amorphous Si3N4 with 4.3 NH2 and 4.3 NH per nm², reaction [C2HN3]H* + RuO4 → [C2HN3]ORuO2(OH)* at a full inhibitor layer of 1,2,4-triazole (bound by triazole + NH2* → C2H2N3* + NH3; 3.4 per nm²), less one molecule per cell,, 1.16 nm² cell, gas at 10 Pa by transition-state theory on optB88-vdW//r²SCAN+rVV10 (remark: not checked against measurements; its edge-sharing tetrahedra may be unusually reactive; one patch of a glass that a learned potential made; the slab has a lower form; with estimated vibrations) -> Arrhenius activation energy of the reaction from the adsorbed state at 250 °C 1.11 eV, log10 of the forward rate constant from the adsorbed state (s⁻¹) at 250 °C 1.2, base-10 logarithm of the reverse rate coefficient in s⁻¹ at 250 °C -4.6, lg of the reactive collision probability at the surface at 250 °C -8.5
a-Al<sub>2</sub>O<sub>3</sub> (7.2 OH/nm²), reaction O-H* + SnCl4 → O-SnCl3* + HCl, lateral cell area 1.11 nm², under 10 Pa of gas by transition-state theory on HSE06-D3(BJ)//r²SCAN+rVV10 (remark: r2SCAN+rVV10 missed its lab check on sticking probabilities; one patch of a glass that a learned potential made; other bonds change too; the products lie above the transition state; the slab has a lower form) -> Arrhenius activation energy of the reaction from the adsorbed state at 250 °C 0.52 eV, log10 of the forward rate constant from the adsorbed state (s⁻¹) at 250 °C 6.5, lg of the reactive collision probability at the surface at 250 °C 0.0
bare W(110), reaction AlMe3 → AlMe2* + Me* (AlMe3 = trimethylaluminium) at a full inhibitor layer of butanethiol (bound by BuSH → C4H9* + S* + ½ H2; 2.7 per nm²), 1.48 nm² cell, gas at 10 Pa by transition-state theory on r²SCAN+rVV10 (remark: not checked against measurements; from a constrained structure, not a true saddle; the inhibitors move aside, over an unknown barrier; the top may be a constrained point on the way into the layer; with estimated vibrations) -> Arrhenius activation energy of the reaction from the adsorbed state at 250 °C 1.28 eV, log10 of the pre-exponential factor for the reaction from the adsorbed state in s⁻¹ at 250 °C 15.5, log10 of the forward rate constant from the adsorbed state (s⁻¹) at 250 °C 3.1, base-10 logarithm of the reverse rate coefficient in s⁻¹ at 250 °C 3.4, log10 of the forward turnover frequency in s⁻¹ at 250 °C, neglecting the reverse reaction -2.4
amorphous SiO2 with 4.1 OH per nm², carrying the product of O-H* + Ru(C6H6)(chd) → O-Ru(C6H6)(chd·H)*, reaction Ru(C6H6)(chd·H)* + H2 → RuH(C6H6)(chd·H)* + H* (with that H on an atom that held the fragment, and then RuC12H16 leaves to the gas), 1.45 nm² cell, gas at 10 Pa by transition-state theory on ωB97M-V//r²SCAN+rVV10 (remark: not checked against measurements; a lower path may exist; one patch of a glass that a learned potential made; the precursor's own reaction is doubtful; the reference surface relaxed to a lower form; the slab has a lower form; with estimated vibrations) -> Arrhenius activation energy of the reaction from the adsorbed state at 250 °C 0.75 eV, log10 of the forward rate constant from the adsorbed state (s⁻¹) at 250 °C 4.8, base-10 logarithm of the reverse rate coefficient in s⁻¹ at 250 °C 6.3, lg of the reactive collision probability at the surface at 250 °C -8.8
clean (0001) facet of Ru, reaction AlMe3 → C3H8Al* + H* (by C-H scission; AlMe3 = trimethylaluminium) at a full inhibitor layer of butanethiol (bound by BuSH → C4H9S* + ½ H2; 5.7 per nm²), less one molecule per cell,, lateral cell area 1.57 nm², under 10 Pa of gas by transition-state theory on r²SCAN+rVV10 (remark: not checked against measurements; from a constrained structure, not a true saddle; the top may be a constrained point on the way into the layer; with estimated vibrations) -> Arrhenius activation energy of the reaction from the adsorbed state at 250 °C 0.04 eV, log10 of the pre-exponential factor for the reaction from the adsorbed state in s⁻¹ at 250 °C 10.5, log10 of the forward rate constant from the adsorbed state (s⁻¹) at 250 °C 10.1, lg of the reactive collision probability at the surface at 250 °C -2.9
bare Cu(111), reaction SiH(NMe2)3 → Si(NMe2)3* + H* (SiH(NMe2)3 = tris(dimethylamino)silane), 0.88 nm² cell, gas at 10 Pa by transition-state theory on optB88-vdW//r²SCAN+rVV10 (remark: r2SCAN+rVV10 missed its lab check on sticking probabilities) -> Arrhenius activation energy of the reaction from the adsorbed state at 250 °C 0.22 eV, log10 of the forward rate constant from the adsorbed state (s⁻¹) at 250 °C 10.6, base-10 logarithm of the reverse rate coefficient in s⁻¹ at 250 °C 9.5, lg of the reactive collision probability at the surface at 250 °C -0.6
a-HfO<sub>2</sub> (6.7 OH/nm²), reaction O-H* + Ru(EtCp)2 → O-Ru(EtCp)* + EtCpH (Ru(EtCp)2 = bis(ethylcyclopentadienyl)ruthenium) at a full inhibitor layer of acetylacetone (enol) (bound by Hacac + OH* → C5H7O2* + H2O; 3.3 per nm²), lateral cell area 1.19 nm², under 10 Pa of gas by transition-state theory on HSE06-D3(BJ)//r²SCAN+rVV10 (remark: not checked against measurements; a higher saddle may lie on the way; a surface atom is drawn up, over an unknown barrier; an unconfirmed saddle; crowded by its periodic images; one patch of a glass that a learned potential made; with estimated vibrations) -> Arrhenius activation energy of the reaction from the adsorbed state at 250 °C 4.66 eV, log10 of the forward rate constant from the adsorbed state (s⁻¹) at 250 °C -32.4